[r2SCAN] Ni at the Σ9 (111)/(-1-15)[1-10] asymmetric tilt grain boundary in fcc Cu, substituting for Cu 2.2 Å from the boundary plane, one solute atom per 1.00 nm² (remark: this method missed its lab check): segregation energy from a substitutional site in bulk Cu (negative if bound) = 0.00 eV